Calculated properties

amorphous Ga-Zn mixed oxide with a molar Ga-to-Zn ratio of 5:1, Ga atom (bonded to 4 O at 1.79 to 1.86 Å), pristine, quenched model 7 by LAK on r2SCAN geometries (remark: such values missed their lab check; a learned potential made the glass) -> ⁷¹Ga QCC (C_Q) -15.0 MHz
gas-phase ion-pair formation e⁻ + Pt(MeCp)Me2(NH2) → PtMe2(NH2)⁺ + MeCp⁻ + e⁻ by ωB97M-V//ωB97X-D3(BJ) (remark: not checked against measurements) -> thermodynamic energy threshold E_thr at 0 K 8.33 eV
amorphous In-Zn mixed oxide with a molar In-to-Zn ratio of 2:1, 13 O atoms (those within 4 Å of the defect) at an O vacancy holding one H (charge +1; as H on metal; the missing O was bonded to 4 In; nearest metals In at 1.9 Å, In at 2.4 Å, In at 2.4 Å, In at 2.8 Å and Zn at 3.5 Å) by DFT-r2SCAN (remark: not checked against measurements; a learned potential made the glass; without the cell's charged background, about 0.2 eV higher per unit of positive charge) -> initial-state contribution to the mean oxygen 1s binding-energy shift from the same atoms in the absence of the defect 0.11 eV
amorphous Ga-Zn mixed oxide with a molar Ga-to-Zn ratio of 1:1, Ga atom (with a share of the trapped electrons; neighbours O at 1.86, 1.87 and 1.89 Å; H at 1.53 Å; nearest metal Zn at 2.90 Å; 1.53 Å from the defect) at an O vacancy with one H 3.9 Å away (charge -1; as H on metal; the missing O was bonded to 3 Ga; the metals nearest to the vacant site are Ga at 1.3 Å, Ga at 1.5 Å, Zn at 1.8 Å, Zn at 3.2 Å and Zn at 3.3 Å) by HSE06 ΔSCF on r2SCAN geometries (remark: not checked against measurements; a learned potential made the glass; metals trap two of the electrons; without the cell's charged background, about 0.2 eV higher per unit of positive charge) -> gallium 2p core-level binding energy minus its mean value in the film without defects -0.36 eV
amorphous In-Ga mixed oxide with a molar In-to-Ga ratio of 1:1, In atom (bonded to 6 O; 2.48 Å from the defect) at an O vacancy (charge +2; the missing O was bonded to 3 In and 1 Ga; nearest metals In at 2.0 Å, In at 2.1 Å, Ga at 2.3 Å, In at 2.5 Å and Ga at 3.3 Å) by LAK on r2SCAN geometries (remark: such values missed their lab check, which had only other elements; a learned potential made the glass) -> ¹¹⁵In quadrupole coupling C_Q (eQV_zz/h) -260 MHz
polar orthorhombic (Pca21) Hf0.5Zr0.5O2 with La on 3.12% of the cation sites and H on 1.56% of the anion sites, stress-free, one quasi-random Zr16Hf15LaO63H cell, single domain, axis 1 the long one and 3 along the polarization as counted from fluorite by DFT-PBEsol (remark: not checked against measurements) -> piezoelectric tensor element e33 -1.46 C/m2, piezoelectric tensor element e31 -1.55 C/m2, piezoelectric tensor element e32 -1.55 C/m2, piezoelectric tensor element e15 -0.25 C/m2, piezoelectric tensor element e24 0.69 C/m2
interstitial Cl in amorphous Ga2O3, at a site where it rests at charge -1 as a chloride ion, with Cl bonded to Ga at 2.33 Å, Fermi level at the conduction band minimum, against ½Cl2 by HISS (remark: a learned potential made the glass; not checked against measurements; one site in one model; includes a lasting rearrangement of the glass) -> E_form, charge state -1 -2.42 eV
a 2-atom Re cluster on bare InP(110), lowest form found, including any reaction with the surface by r2SCAN+rVV10 (remark: this method missed its lab check; may include a change of the surface itself; an atom lies within the surface; it reacts with the surface, and a lower structure may well be missing) -> average adatom–adatom binding energy per atom of the cluster, isolated-adatom reference (positive = attractive) 1.03 eV, excess energy per atom relative to the bulk metal 2.37 eV, per-atom atomization energy of the supported cluster, to free atoms and the bare surface 5.59 eV
monoclinic HfO2 in P21/c, N on O's site next to interstitial Li, charge +1, spin 1/2, on the O site with 3 Hf at a mean 2.08 Å, about C1 symmetry, nucleus: Hf with 6 O at 2.07 to 2.23 Å, 1 N at 2.15 Å and 1 Li at 2.46 Å, 2.15 Å from the atom with the most spin by DFT-HSE06 (remark: this charge is never the stable one; the isotropic part lacks core polarization) -> isotropic hyperfine coupling constant of ¹⁷⁷Hf -16.5 MHz, dipolar ¹⁷⁷Hf hyperfine coupling constant T (A∥ = a_iso + 2T) -0.85 MHz
amorphous In-Ga mixed oxide with a molar In-to-Ga ratio of 1:5, Ga atom (bonded to 4 O; to 5 O without the defect; 3.08 Å from the defect) at an O vacancy (charge +2; the missing O was bonded to 3 Ga; nearest metals Ga at 2.1 Å, Ga at 2.4 Å, Ga at 3.0 Å, Ga at 3.1 Å and Ga at 3.6 Å) by HSE06 on r2SCAN geometries (remark: such values missed their lab check; a learned potential made the glass; includes a lasting rearrangement of the glass) -> ⁷¹Ga QCC (C_Q) -8.4 MHz
bare Pt(111), ordered monolayer of the phosphonic acid C11H25O3P (R-PO(OH)2 → RPO3H* + ½ H2, R = undecyl) by r2SCAN+rVV10 on rev-vdW-DF2 geometries (remark: this kind of calculation missed its lab check; at one density or more, includes a rearrangement of the surface) -> grafting density σ with minimum energy per molecule (σ = 3.75, 4.28 or 5) 5.00 molecules/nm²
W in Im-3m, solute Al on the (110) surface, unreconstructed, with the step along [1-11], on the vicinal (5 4 -1) surface with terraces 11.6 Å wide, one Al per 8.2 Å of step, with Al in place of a top-layer W atom in the terrace's middle by DFT-PBEsol -> height relative to the unrelaxed terrace 0.14 angstrom, d_min(Al-W) 2.75 angstrom
Mg substituting for Ni at the Σ9 (221)[1-10] symmetric tilt grain boundary in CsCl-type NiAl, substituting for Ni 2.7 Å from the boundary plane, one solute atom per 0.74 nm² by DFT-r2SCAN (remark: not checked against measurements) -> impurity segregation energy with respect to a substitutional lattice site in bulk NiAl (negative if bound) -0.25 eV
amorphous Ga-Zn mixed oxide with a molar Ga-to-Zn ratio of 2:1, O atom (bonded to 2 Ga and 1 Zn; 2.95 Å from the defect) at interstitial H (charge -1; as a hydroxyl; nearest metals Ga at 2.4 Å, Zn at 2.5 Å, Zn at 2.7 Å, Ga at 3.2 Å and Ga at 3.2 Å) by LAK on r2SCAN geometries (remark: such values missed their lab check; a learned potential made the glass; metals trap two of the electrons; the sign means little, as η is near 1) -> NQCC C_Q for ¹⁷O -4.11 MHz
initially clean Nb(110) after adsorption of 1.1 F atoms per nm², reaction 1/2 F2(g) → F(surface), simulation cell with a 0.92 nm² cross-section parallel to the surface by rev-vdW-DF2//r2SCAN+rVV10 (remark: r2SCAN+rVV10 missed its lab check) -> avg. reaction energy, zero to current coverage -4.70 eV
the reaction Hf(MeCp)2(NH3)* → Hf(MeCp)2(NH2)* + H* on Hf/N-terminated HfN(100) by optB88-vdW//rev-vdW-DF2 (remark: the same calculation in rev-vdW-DF2 missed its lab check) -> energy barrier for the surface reaction from the adsorbed initial state 0.46 eV